According to r2SCAN on r2SCAN+rVV10 geometries, a surface Si atom (bonded to H and Si, and to 2 O of the adsorbate; 0.4 Å above the adsorbate-free surface's top heavy atom) beside reacted O3 (split into O (on Si) and O2 (on Ge and Si)) on Si0.5Ge0.5(100)-(2×1), with one H on each dimer atom (coverage 0.82 per nm²) (remark: one random arrangement of the alloy; other products may be lower) has a Bader charge on Si in the ground state of 2.24 e and a Si Bader charge (core-hole state, incl. hole charge) of 1.65 e.
According to PBE0-D3(BJ)/SMD//B3LYP-D4, cleavage of the Si–C bond in Si(OH)$_{3}$-CH$_{3}$, a molecular model of low-k organosilicate glass, by aqueous HF + H$_{3}$O⁺ (3 additional explicit water molecules, 1 M preassociated etchant, associative pathway) (remark: this method missed its lab check) has an overall free-energy barrier ΔG‡ (25 °C, largest climb from the reactants or any earlier minimum) of 154.7 kJ mol⁻¹ and a base-10 logarithm of the per-bond Eyring rate in s⁻¹ at 25 °C and a pre-associated etchant concentration of 1 mol L⁻¹ of -14.3.
At the DFT-r2SCAN level, an O atom (bonded to 2 In and 2 Zn; 3.89 Å from the defect) at interstitial H (charge +1; as a hydroxyl; nearest metals Ga at 2.3 Å, In at 2.5 Å, In at 2.8 Å, In at 3.1 Å and Zn at 3.2 Å) in amorphous InGaZnO$_{4}$ cooled from the melt at 3 K/ps (remark: such values missed their lab check; a learned potential made the glass; the sign means little, as η is near 1) shows a C_Q(¹⁷O) of -1.86 MHz and an EFG asymmetry parameter η of 0.97.
According to optB88-vdW//rev-vdW-DF2, TiCp adsorbed on Si-terminated C54-TiSi2(111) (remark: the same calculation in rev-vdW-DF2 missed its lab check) has a reaction energy of formation from solid titanium, gaseous CH$_{4}$ and gaseous H$_{2}$ of 3.07 eV.